Computed values

Calculations on a bilayer of GaSe-type In2SeTe (Se-In-In-Te from the bottom) on GaSe-type In2SeTe (Te-In-In-Se from the bottom) in AbbA AccA stacking (sites lettered from the bottom, anions in capitals) with HSE06-D3(BJ) on r2SCAN+rVV10 geometries (remark: not checked against measurements; sensitive to the layer spacing, which this method didn't relax) yield a ΔE relative to AbbA BaaB stacking of 152.99 meV per unit cell. With optB86b-vdW, we obtain for a bilayer of GaSe-type Ga2SSe (Se-Ga-Ga-S from the bottom) on GaS in AbbA CbbC stacking (stacking written from the bottom layer up, anion sites capitalized, lattice mismatch fully accommodated by strain) (remark: not checked against measurements; sensitive to the choice of valence shells) a ΔE relative to AbbA BaaB stacking of 0.78 meV per unit cell and an interlayer gap Δz between the interfacial atomic planes of 3.185 Å.